Simulation summary

Within r2SCAN+D4, HgSe (space group C2/c, monoclinic) is found to have a net magnetic moment of 0.00 μB/atom.
Within r2SCAN+rVV10, UNF2 (space group Cmcm, orthorhombic) is found to have a density of 9.43 g/cm³ and a cohesive energy of 6.16 eV/atom.
Within r2SCAN+rVV10, KAg2BS3 (space group P-1) is found to have a density of 4.16 g/cm³ and a cohesive energy of 3.83 eV/atom.
ordered CaTe0.5Se0.5 (space group P4/nmm, tetragonal) was studied in HSE06 hybrid DFT, where its computed band gap equals 2.41 eV.